First-principles data

compound	space group	system	theory	average volume per atom [A^3/atom]
NiBe8Zn7S16	P1	NM calculation	DFT-r2SCAN	17